DFT results

When a substitutional mercury impurity (Hg$_\text{Ge}$) in germanium (charge 0, S = 1, close to C₃ᵥ site symmetry, experimental lattice parameters) is calculated with HSE06 (remark: the ground state is unsure; probably depends on the cell's size; sensitive to the k-mesh), the net spin on all the Ge atoms is 1.80 electrons and the net spin on all the Hg atoms is 0.20 electrons. We ran r²SCAN on HSE06 geometries on the vacancy-vacancy pair (Va$_\text{O}$–Va$_\text{O}$) in rutile germanium(IV) oxide (space group P4$_{2}$/mnm, no. 136) (spin-1/2 defect with charge +1, near-C_2h configuration) and found that its net spin on all the Ge atoms is 0.59 electrons and its net spin on all the O atoms is 0.41 electrons.